Computed values

When interstitial C at the asymmetric 52.2° grain boundary (3 -4 0)/(2 -11 10) (Σ75) in fcc Rh (site ranked 2 of 141 from the most stable by a learned potential, 0.92 solute atoms per nm²) is calculated with DFT (r2SCAN), the nearest-neighbor C-Rh distance (shortest) is 1.93 Å, the Bader charge of the C solute is -0.52 e and the C solute Voronoi volume is 9.8 Å3.